phosphosilicate glass (PSG) with P:Si = 1:8 (Si32P4O74 model), reaction Si-O + NH3 → Si-NH2 + H-O of one molecule with one Si-O bond, single site chosen for low TS energy, bond length: 1.65 Å, attacked Si coordination: 4 O, leaving O coordination: 1 P + 1 Si, bond angle at that O: 153° by r²SCAN+rVV10 (remark: this method missed its lab check on reaction energies; the glass is a bond-switching model) -> E(product) − E(empty glass) − E(free molecule) 0.33 eV
the fcc Cu(001) / Si-terminated fluorite CoSi2(001) junction, listed from the bottom up, matched at 9:4 surface cells, strained by up to 0.5%, close-packed rows parallel by PBEsol (remark: the same calculation in r2SCAN missed its lab check; an idealized interface; a lower structure may exist) -> Wad (CoSi2 on Cu) 2.75 J/m^2
bulk Si (Fd-3m) containing Ga_Si defects at a site fraction of 1.85% (9.2×10²⁰ cm⁻³), periodic dopants in charge state q = 0, undoped lattice parameters from r2SCAN, w/o SOC by TASK on r²SCAN geometries (remark: not checked against measurements) -> energy of the VBM above the Fermi level for the undoped host at the same hole concentration, assuming rigid bands 0.323 eV, rigid-band DOS at EF of the host at the same p-type carrier concentration 4.5e+21 per eV per cm³
aqueous silicon nitride etch step in which water breaks the Si-N bond of the model cluster Si(NH2)3-N(SiH3)2 with the help of ethylene diamine, extra explicit waters: 3, etchant: 1 M, mechanism: associative by LC-ωPBE-D3(BJ)/SMD//B3LYP-D4 (remark: this method missed its lab check; probably overstates the barrier, as another protonated group would leave first; ωB97M-V's Si-N barriers are far below those from measured etch rates) -> free energy of activation ΔG_act (25 °C, max. rise from reactants or any prior minimum, even off-path) 93.2 kJ mol⁻¹, log10 of the pseudo-first-order Eyring rate constant per bond in s⁻¹ at 25 °C and 1 mol/L etchant -3.5
the reaction W(CO)* → W* + CO* on Si-terminated tetragonal WSi2(112) by harmonic transition-state theory on rev-vdW-DF2 (remark: this method missed its lab check on barriers) -> log10(k1/s⁻¹), forward step, T = 200 °C -1.6, log10(k1/s⁻¹), forward step, T = 300 °C 1.0, log10(k1/s⁻¹), forward step, T = 400 °C 2.6, log₁₀(k_−1/s⁻¹), reverse step, per site with θ = 1 for each reacting adsorbate, T = 300 °C 13.1
rhombohedral lithium tantalate (R3c, No. 161), LiNbO3-type, uniaxial tension along [10-11], other stress components relaxed by r2SCAN (remark: on a k-mesh that may miss the band edges) -> computed E_gap (tensile strain = 10%) 4.18 eV, computed E_gap (tensile strain = 12.5%) 4.10 eV
pseudomorphic Rh on Hf(0001) by r²SCAN+rVV10 -> in-plane biaxial strain relative to the film's own bulk fcc (111) (positive = tensile) 18.9 %
silicon, substitutional iron dopant, q = -1, 1 unpaired spin, without phonon-carrier scattering by HSE06 (partly with r²SCAN force constants) + T-matrix and Boltzmann transport (remark: the same calculation in r2SCAN missed its lab check on dopants that give free carriers; leaves out scattering by the defect's spin or reorientation; rough, as its electronic state depends on the k-points) -> defect concentration for a 10% reduction in lattice thermal conductivity at 300 K 6.8e+17 cm⁻³, defect concentration for a 50% reduction in lattice thermal conductivity at 300 K 2.1e+19 cm⁻³
aqueous cleavage of the Si-O bond of SiH(OH)2-OSiH3 (a cluster model of hydrogen silsesquioxane) by acid hydrolysis with H3O⁺, extra explicit waters: 3, etchant: 1 M, mechanism: associative by ωB97M-V/SMD//B3LYP-D4 (remark: this method missed its lab check; probably too high, as the hydronium must stay beside the bond) -> gas-phase electronic contribution to the activation free energy at 25 °C -2.3 kJ mol⁻¹, continuum solvation contribution to the Gibbs energy of activation at 25 °C 17.8 kJ mol⁻¹, zero-point correction to the Gibbs free energy barrier at 25 °C 9.3 kJ mol⁻¹, ΔH‡_thermal (25 °C, excl. ZPE) -5.7 kJ mol⁻¹, entropy term (-TΔS) of the free energy barrier at 25 °C 64.9 kJ mol⁻¹
a-InGaZnO4 slab with 6.9 surface OH per nm², reaction Mo(CO)6 → Mo(CO)5* + CO, slab cell with a surface area of 1.16 nm² by rev-vdW-DF2//r²SCAN+rVV10 (remark: not checked against measurements; one patch of a glass that a learned potential made; the slab has a lower form) -> energy change of reaction from isolated reactants to adsorbed products 0.14 eV, reaction energy including product desorption, relative to the separated reactants 0.28 eV, energy of desorption of the volatile product 0.14 eV
monoclinic β-Ga2O3 (C2/m) with 1.67% of the O atoms replaced by F (9.5×10²⁰ cm⁻³), periodic array of neutral dopants, site beside 3 Ga (1 of them tetrahedral), at the undoped r2SCAN lattice, site symmetry m by r2SCAN (remark: the same calculation in HSE06 missed its lab check; another form is close in energy, and other methods may prefer it) -> change in optical m* on switching on spin-orbit coupling for the pristine host in the rigid-band approximation (RBA) at the same n-type carrier density 0.0 %
reaction Ru(s) + SiH(CH3)3(g) → RuSi(s) + 1/2 C(s) + 5/2 CH4(g) by RPBE//rev-vdW-DF2 (remark: not checked against measurements) -> electronic reaction energy ΔEr -1.55 eV, reaction Gibbs energy at 200 °C with all gaseous species at partial pressures of 1 bar -2.28 eV, reaction Gibbs energy at 300 °C with all gaseous species at partial pressures of 1 bar -2.44 eV, reaction Gibbs energy at 400 °C with all gaseous species at partial pressures of 1 bar -2.58 eV